DFT results

## BaBiGaO4 (#11)
DFT (r2SCAN) results
average QTAIM atomic volume of Ba: 25.6 Å3
average QTAIM atomic volume of Bi: 24.1 Å3
average QTAIM atomic volume of Ga: 8.8 Å3
average QTAIM atomic volume of O: 16.8 Å3

## SrPdGa4 (#63)
DFT (r2SCAN) results
remark: metallic, and in good metals electrons carry most of the heat
Pugh's ductility index (B/G): 1.83
v_l: 4.12 km/s
transverse speed of sound: 2.31 km/s
average acoustic velocity: 2.57 km/s
Θ_D: 284 K
minimum phonon thermal conductivity: 0.67 W/(m·K)

## BaPd2Sb2 (#139)
r2SCAN+rVV10 results
plasma energy: 3.98 eV
v_F,rms: 6.31 ×10⁵ m/s
ρ_0 × λ: 21.0 ×10⁻¹⁶ Ω m²
lowest free-carrier plasma energy: 3.09 eV
max. plasma freq.: 4.35 eV
ρ × λ (best axis): 17.2 ×10⁻¹⁶ Ω m²

## ScPd5Au2 (#55)
DFT (r2SCAN) results
unscreened Drude plasma energy: 3.95 eV
smallest eigenvalue of the unscreened plasma frequency tensor: 3.07 eV
localised surface plasmon Q factor (−ε_1/ε_2) for 633 nm light: 0.23
total solar absorptance of an opaque surface: 38 %
T_vis of a 10 nm film: 23 %
width of the photon-energy range with hyperbolic dispersion: 0.00 eV

## Mg4IrAg (C2/m)
DFT (r2SCAN) results
plasma energy: 5.56 eV
v_F,rms: 8.57 ×10⁵ m/s
ρ_0 × λ: 14.1 ×10⁻¹⁶ Ω m²
lowest free-carrier plasma energy: 4.86 eV
max. plasma freq.: 6.24 eV
ρ × λ (best axis): 11.7 ×10⁻¹⁶ Ω m²

## ScRu6Ga5 (#71)
DFT (r2SCAN) results
average volume per atom: 14 A^3/atom

## Y6Co2Ga (#71)
DFT (r2SCAN) results
partial DOS of Y 4d states at E_F per eV and Y atom: 0.56
partial DOS of Co 3d states at E_F per eV and Co atom: 0.69
partial DOS of Ga 4s states at E_F per eV and Ga atom: 0.022
partial DOS of Ga 4p states at E_F per eV and Ga atom: 0.21

## Cs8I3Br5 (#166)
r2SCAN+rVV10 shifted to the HSE06 gap results
lowest photon energy with direct absorption coefficient α_dir ≥ 1 μm⁻¹: 5.13 eV
calculated absorption onset energy minus bandgap: 0.07 eV
lowest photon energy with direct absorption coefficient α_dir ≥ 10 μm⁻¹: 5.68 eV
α at 589 nm (direct transitions only): 0.00 per μm
ideal PCE at 0.5 μm absorber thickness (direct transitions only): 0.0 %

## beta-bismuth(III) fluoride
DFT (r2SCAN) results
m_e*: 1.80 mₑ

## Rb2BaInAs2 (#26)
r2SCAN+rVV10 results
closest In–As contact distance: 2.67 Å
closest Ba–As contact distance: 3.36 Å
closest Rb–As contact distance: 3.44 Å

## Zr2Rh3Pt3 (Pmmm)
DFT (r2SCAN) results
average QTAIM atomic volume of Zr: 11.6 Å3
average QTAIM atomic volume of Rh: 15.9 Å3
average QTAIM atomic volume of Pt: 18.2 Å3

## Ba2PdAg (#225)
DFT (r2SCAN) results
average QTAIM atomic volume of Ba: 28.0 Å3
average QTAIM atomic volume of Pd: 35.2 Å3
average QTAIM atomic volume of Ag: 32.9 Å3

## Cs3ThNp2Se6 (C2/m), 237Np Mössbauer spectrum
r2SCAN+rVV10 results
δ(Np) relative to NpAl2: 25 mm/s

## BaSn2 (#194)
DFT (r2SCAN) results
shortest Sn–Sn distance: 2.94 Å
closest Ba–Sn contact distance: 3.51 Å

## Ho3AuO6 (#2)
DFT (r2SCAN) results
m_e*: 2.10 mₑ

## ScZr2Ru5Si2 (P4/mbm)
DFT (r2SCAN) results
partial DOS of Sc 3d states at E_F per eV and Sc atom: 0.22
partial DOS of Zr 4d states at E_F per eV and Zr atom: 0.28
partial DOS of Ru 4d states at E_F per eV and Ru atom: 0.29
partial DOS of Si 3p states at E_F per eV and Si atom: 0.13

## CsTlCrCl6 (#149)
r2SCAN+U+rVV10 results
in-plane electron effective mass m*_ab: 2.8 mₑ
electron effective mass along [001]: 3.6 mₑ

## Li5Ni4MnO10 (#2)
r2SCAN+U results
electron effective mass at 9° from the a axis: 1.2 mₑ
electron effective mass along a direction 16° from the reciprocal axis c*: 3.6 mₑ
electron effective mass m_e* at 17° to [1−10]: 5.3 mₑ

## V3IrN (#63)
DFT (r2SCAN) results
average QTAIM charge of V: 1.18 e
average QTAIM charge of Ir: -1.79 e
average QTAIM charge of N: -1.76 e

## Mo2Al8Si (#12)
DFT (r2SCAN) results
closest Mo–Si contact distance: 2.36 Å
shortest Al–Al distance: 2.58 Å
closest Mo–Al contact distance: 2.62 Å

## Rh5Ga4Al (#123)
DFT (r2SCAN) results
position of the reflectivity dip: 620 nm
minimum reflectance of the dip: 42 %

## FeAs4 (#12)
DFT (r2SCAN) results
C11: 258 GPa
C12: 43.9 GPa
C13: 58.2 GPa
C22: 198 GPa
C23: 62.2 GPa
C33: 207 GPa

## Ag4AuGa (#38)
DFT (r2SCAN) results
unscreened Drude plasma energy: 6.65 eV
smallest eigenvalue of the unscreened plasma frequency tensor: 5.77 eV
localised surface plasmon Q factor (−ε_1/ε_2) for 633 nm light: 2.0
total solar absorptance of an opaque surface: 18 %
T_vis of a 10 nm film: 32 %
width of the photon-energy range with hyperbolic dispersion: 0.00 eV

## ScIn2F6 (P-1)
DFT (r2SCAN) results
average QTAIM charge of Sc: 2.25 e
average QTAIM charge of In: 1.21 e
average QTAIM charge of F: -0.78 e